Computed values

With optB88-vdW//r2SCAN+rVV10, we obtain for an inhibitor layer of 1-octanethiol (bound by OctSH → C8H17S* + ½ H2) on Cu (111), bare (1.48 nm² cell) (remark: r2SCAN+rVV10 missed its lab check on layers' densities and losses) a differential reaction energy per molecule between coverages of 4 and 4.7 nm⁻² of -1.51 eV, a differential reaction energy per molecule between coverages of 4.7 and 5.4 nm⁻² of -1.62 eV, a differential reaction energy per molecule between coverages of 5.4 and 6.1 nm⁻² of -2.11 eV and a differential reaction energy per molecule between coverages of 6.1 and 6.7 nm⁻² of 2.77 eV. Calculations on the reaction In* + 3 HCl(g) + 2 THF(g) → In vacancy holding 3 H + InCl3(THF)2(g) at a top In atom (originally bonded to 5 O) on bare bixbyite-type In2O3(111) (1.78 nm² cell) with RPBE//r2SCAN+rVV10 (remark: not checked against measurements) yield an overall reaction energy per removed atom of -2.40 eV. Calculations on W migration by the vacancy mechanism in Ti3SiC2 in P63/mmc (on Si's site, paired with a vacancy of Si) with DFT-r2SCAN (remark: not checked against measurements; activation energies built on it missed their lab check) yield a migration energy in the (001) plane of 1.22 eV and a maximum saddle-point energy of the dopant-moving jumps, with the lowest dopant–vacancy pair as zero of 1.22 eV. Calculations on CH3CH2CH3 adsorbed on Ru(10-15) with r2SCAN+rVV10//rev-vdW-DF2 (remark: the same calculation in rev-vdW-DF2 missed its lab check) yield an E_ad (negative = bound) of -0.92 eV and a formation energy (reference species: CH4(g), H2(g)) of 0.59 eV. With LAK on r2SCAN geometries, we obtain for an In atom (neighbours O at 2.05, 2.09, 2.15 and 2.40 Å; nearest metal Ga at 2.89 Å; 1.83 Å from the defect) at an O vacancy (charge +1; the missing O was bonded to 1 In and 2 Ga; nearest metals Ga at 1.7 Å, In at 1.8 Å, Ga at 2.5 Å, Zn at 3.4 Å and In at 3.4 Å) in low-density amorphous structure of InGaZnO4 at 5.53 grams per cubic centimetre (remark: not checked against measurements; a learned potential made the glass; the isotropic part lacks core polarization; this form is never the stable one in HSE06) an isotropic hyperfine constant A_iso of ¹¹⁵In of 1130 MHz, a principal ¹¹⁵In hyperfine coupling constant of least magnitude of 1063 MHz, a principal ¹¹⁵In hyperfine coupling constant of intermediate magnitude of 1070 MHz and a largest-magnitude principal value of the ¹¹⁵In hyperfine tensor of 1255 MHz. With rev-vdW-DF2, we obtain for the band of the O-H stretch of OH bonded to Si (2 modes per cell) at the reacting site before the step O-H* + SiMe3(NMe2) → O-SiMe2(NMe2)* + CH4 on SiO2 (amorphous, surface OH: 4.1 nm⁻²) (1.5 nm² cell) (remark: such values missed their lab check in r2SCAN+rVV10; one small patch, and a learned potential made the glass) a harmonic vibrational frequency (intensity-weighted average) of 3716 cm⁻¹. With HSE06 on r2SCAN geometries, we obtain for an O atom (neighbours In at 2.07 Å (which has 4 O), In at 2.26 Å (6 O), In at 2.30 Å (5 O), In at 2.33 Å (5 O); 2.94 Å from the defect) at an O vacancy (charge +1; the missing O was bonded to 3 In; nearest metals In at 2.1 Å, In at 2.4 Å, In at 3.2 Å, In at 3.3 Å and Ga at 3.5 Å) in amorphous phase of In-Ga-Zn-O with 3:2:1 cation stoichiometry (remark: not checked against measurements; a learned potential made the glass; it may ionize in a larger cell; this form is never the stable one in HSE06) a Fermi contact coupling A_iso of ¹⁷O of -115 MHz, a ¹⁷O hyperfine coupling A_xx (smallest-magnitude principal value) of -112 MHz, an oxygen-17 principal hyperfine parameter A of intermediate magnitude of -112 MHz and a ¹⁷O HFC tensor principal value of greatest magnitude of -122 MHz. Calculations on isolated In atom on defective free-standing ML 1H-MoS2 (one V_S, upper S sublayer) (at the transition state for passing through) with r2SCAN+rVV10 yield an energy required to deform the sheet of 7.03 eV. With transition-state theory on HSE06-D3(BJ)//r2SCAN+rVV10, we obtain for H2 adsorbed on a full inhibitor layer of benzotriazole (bound by benzotriazole + NH2* → C6H4N3* + NH3; 3.4 per nm²) on amorphous Si3N4 with 4.3 NH2 and 4.3 NH per nm² (1.16 nm² cell, gas at 10 Pa) (remark: r2SCAN+rVV10 missed its lab check on layers' densities and losses; one patch of a glass that a learned potential made; the slab has a lower form) a log10 of the equilibrium site occupancy (fraction of sites) by the intact molecule at 250 °C, neglecting reactions of -7.2. Calculations on F trapped at a vacancy of N in WN in Pm-3m (F next to 4 W and 8 N, including the vacancy's formation, F taken from F2 gas, removed N referred to the pure element) with PBEsol on rescaled r2SCAN geometries (remark: not checked against measurements) yield a solution energy E_sol excluding zero-point energy of -0.92 eV and a dissolution energy with r2SCAN zero-point correction of -0.89 eV. Calculations on the gas-phase dissociative ionization e⁻ + AlMe2(NH2) → AlMe2⁺ + NH2 + 2 e⁻ with CCSD(T)//ωB97X-D3(BJ) (remark: not checked against measurements) yield a thermodynamic energy threshold E_thr at 0 K of 10.88 eV. Calculations on a Ga atom (with a share of the trapped electrons; neighbours O at 1.82, 1.88 and 1.89 Å; nearest metal Ga at 2.59 Å; 1.58 Å from the defect) at an O vacancy (charge 0; the missing O was bonded to 2 Ga and 1 Zn; nearest metals Ga at 1.4 Å, Ga at 1.6 Å, Zn at 1.7 Å, Zn at 3.3 Å and Zn at 3.4 Å) in a-GaZnO (Ga:Zn = 1:5) with r2SCAN ΔSCF (remark: not checked against measurements; a learned potential made the glass) yield a Ga 2p XPS binding energy shift vs. the mean over Ga atoms in the defect-free film of 0.06 eV.